DFT results

Calculations on the (110) surface of rutile SnO2 (terminated by O over Sn2O2) with DFT-r2SCAN yield a perpendicular relaxation of the outermost oxygen atoms away from the slab's central plane of 0.05 Å. With r2SCAN+U, we obtain for a random alloy of La0.75Ca0.25VO3 (Pnma, No. 62) an E_f of -3.2 eV per atom. With DFT-HSE06, we obtain for C on N's site in GaAlN2 (P3m1) (site 1b at 1/3 2/3 0.87) a (+/0) defect level above the top of the valence band of 0.54 eV, a (+/0) defect level below the bottom of the conduction band of 3.67 eV, a (0/-) defect level above the top of the valence band of 1.23 eV and a (0/-) defect level below the bottom of the conduction band of 2.98 eV. Calculations on Sr2IrAl (R3m) with r2SCAN+rVV10 yield a strain ε of the layer when freed from the bulk of 1.4 %, an interlayer distance in the bulk crystal of 8.29 Å and a shortest interlayer contact of 4.68 Å. Calculations on the (110) surface of BiCu2O4 (I41/a) (ending in O over Bi, from the bulk band edges) with DFT-r2SCAN yield an E_vac − E_CBM of 5.2 eV. With DFT-r2SCAN, we obtain for the (010) surface of monoclinic Ni5Pt (C2/m, No. 12) (terminated by 2 Ni over NiPt) a scalar surface stress ½ Tr f (positive if tensile) of 0.5 N/m. With DFT-HSE06, we obtain for the (001) surface of tetragonal La2MgO4 (I4/mmm, No. 139) (terminated by O over La, from the bulk band edges) an ionization potential (IP) of 5.5 eV. With DFT-r2SCAN, we obtain for the (111) surface of orthorhombic GdRu2Al10 (Cmcm, No. 63) (terminated by 0.5 Al (out of 2 Al) over 2 Al, Al and Al) an electron work function of 4.4 eV. With DFT-r2SCAN, we obtain for the (110) surface of cubic Ti4O3N (Pm-3m, No. 221) (terminated by a half-occupied layer of Ti2O2 over Ti2ON) a sphere-integrated magnetisation of the outermost titanium atoms of 0.08 μ_B. Calculations on the Ti_Ta defect in orthorhombic Rb2CuTaSe4 (Fddd, No. 70) (in the growth that favours it most) with r2SCAN+rVV10 with HSE06 band edges (remark: further charges may be stable) yield a formation energy for EF in the middle of the band gap of -0.01 eV. Calculations on v_Ca migration in tetragonal CaV4O9 (P4/n, No. 85) (ion charge: 2, path: the easiest) with r2SCAN+U on a learned potential's paths yield a migration barrier of 4.35 eV. With DFT-r2SCAN, we obtain for the (110) surface of α-Fe6Ga5 (terminated by a half-occupied layer of Fe over FeGa) a sphere-integrated magnetisation of the outermost iron atoms of 2.92 μ_B. Calculations on N on O's site in LiAlSi2O6 (C2/c) (site 8f at 0.11 0.42 0.14) with r2SCAN with HSE06 band edges (remark: further charges may be stable) yield a full width at half maximum of the emission band at room temperature for electron capture at charge 0 of 0.91 eV. With r2SCAN+rVV10, we obtain for a random alloy of Ti0.367Hg0.633Se (P1, No. 1) (remark: The cell didn't keep the structure that is given, since its atoms moved up to 3.6 Å from their sites and it was strained by 6%, so its values are those of a distorted form) an alloy mixing energy E_mix of -111.9 meV/atom, an interaction parameter Ω of -0.964 eV per shared site, a net spin magnetic moment per atom of 0.07 Bohr magnetons per atom, a ρ of 7.06 g cm⁻³ and an excess volume relative to Vegard's law of -4.4 %. With r2SCAN+U, we obtain for the (101) surface of orthorhombic K2NaMnO4 (Fddd, No. 70) (terminated by K over Na) a γ_surf of 0.5 J m-2. Calculations on the (10-10) surface of trigonal TbAl3Cl12 (P3112, No. 151) (terminated by 2 Cl over 2 Al, 4 Cl, 2 Cl, Tb (out of TbCl2) and 4 Cl, from the bulk band edges) with r2SCAN+rVV10 (remark: 4f levels left out) yield an ionization potential (IP) of 8.9 eV.